Computed values

AgInGaSn (Pmm2, orthorhombic) by r²SCAN → field gradient Vzz (Ga) -1.87 ×10²¹ V/m², field gradient's asymmetry (Ga) 0.04, quadrupole coupling size (Ga) 7.74 MHz, highest NQR line (Ga) 3.87 MHz, field gradient Vzz (Sn) 7.88 ×10²¹ V/m², field gradient's asymmetry (Sn) 0.44
Cu6Zn2Sn (C2/m) by r²SCAN → field gradient Vzz (Zn) 1.59 ×10²¹ V/m², field gradient's asymmetry (Zn) 0.32, quadrupole coupling size (Zn) 4.70 MHz, highest NQR line (Zn) 1.38 MHz, field gradient Vzz (Sn) -7.35 ×10²¹ V/m², field gradient's asymmetry (Sn) 0.29
NiNTe (P21/c, monoclinic) by r2SCAN+rVV10 → field gradient Vzz (Ni) -1.03 ×10²¹ V/m², field gradient's asymmetry (Ni) 0.32, quadrupole coupling size (Ni) 4.05 MHz, highest NQR line (Ni) 2.06 MHz, field gradient Vzz (N) -11.2 ×10²¹ V/m², field gradient's asymmetry (N) 0.00
LaYPS (R3m) by r²SCAN → field gradient Vzz (La) -0.89 ×10²¹ V/m², field gradient's asymmetry (La) 0.00, quadrupole coupling size (La) 4.44 MHz, highest NQR line (La) 0.951 MHz, field gradient Vzz (Y) 0.79 ×10²¹ V/m², field gradient's asymmetry (Y) 0.00